Computed values

We ran r²SCAN on Sc2Si2Se7 (C2/m) and found that its electron band mass is 0.32 m₀. When HfAuAl (F-43m) is calculated with rSCAN, the electron band mass is 0.38 m₀. We ran r²SCAN on orthorhombic YInO₃ (yttrium indium oxide) (Pna2₁) and found that its electron band mass is 0.39 m₀. We ran r²SCAN on trigonal Ce₂N₂S (P-3m1) and found that its electron band mass is 3.75 m₀.